| formula | space group | theory | result |
|---|---|---|---|
| CoCs$_{2}$P$_{4}$O$_{12}$ | P2$_{1}$/c | r2SCAN+U | total magnetic moment per atom 0.0 μ_B/atom |
| NaZnAsO4·2H2O | P-1 | r2SCAN + SOC | hole-band spin splitting 0.00 meV; valence-band spin-splitting constant 0.00 eV Å; conduction-band spin splitting 0.00 meV; SOC-induced spin-splitting parameter α (conduction band) 0.00 eV Å |
| lithium chromium sulfide (LiCrS$_{2}$) | P-3m1 | r2SCAN meta-GGA | in-plane (ab) electron effective mass 1.1 m0; electron effective mass m$_{e}$* along the c direction 4.1 m0 |
| cesium iridium bromide (Cs$_{3}$IrBr$_{7}$) | P4/mbm | r2SCAN+rVV10 | avg. Bader charge (Cs) 0.85 e; avg. Bader charge (Ir) 0.86 e; avg. Bader charge (Br) -0.49 e |
| HfNb2Mn | Immm | r2SCAN meta-GGA | ρλ product along the least favorable axis 14.0 ×10⁻¹⁶ Ω m² |
| barium cerium plutonium oxide (Ba$_{4}$CePu$_{3}$O$_{12}$) | Cm | r2SCAN+U | avg. Bader charge (Ba) 1.58 e; avg. Bader charge (Ce) 2.34 e; avg. Bader charge (Pu) 2.40 e; avg. Bader charge (O) -1.32 e |
| PaCsH$_{2}$Cl$_{8}$ | P-1 | r2SCAN+rVV10 | band gap pressure coefficient -33.5 meV/GPa; calculated hydrostatic deformation potential of the gap (dE_g/dlnV) 0.39 eV; calculated dE_g^dir/d ln V 0.36 eV; bulk modulus 11.5 GPa |
| Sc-Ti-Pd compound Sc$_{4}$TiPd$_{5}$ | P4/mmm | r2SCAN meta-GGA | titanium site moment 0.60 μB |
| sodium cerium scandium sulfide (Na$_{3}$Ce$_{2}$ScS$_{6}$) | C2/m | r2SCAN meta-GGA | saturation magnetic polarisation J$_{s}$ 0.083 T |
| Sc$_{8}$Ge$_{3}$SbTe$_{4}$ | R-3m | r2SCAN meta-GGA | interband imaginary permittivity ε″ at 3 eV 12; interband imaginary permittivity ε″ at 5 eV 7.5 |
| silver lead plutonium oxide (AgPbPuO$_{5}$) | C2/c | r2SCAN meta-GGA | nearest-neighbour Pu–O distance 1.82 Å; nearest-neighbour Ag–O distance 2.14 Å; nearest-neighbour Pb–O distance 2.37 Å |
| sodium copper indium oxide (Na$_{4}$CuIn$_{3}$O$_{8}$) | C2/m | r2SCAN meta-GGA | nearest-neighbour Cu–O distance 1.90 Å; nearest-neighbour In–O distance 2.13 Å; nearest-neighbour Na–O distance 2.21 Å |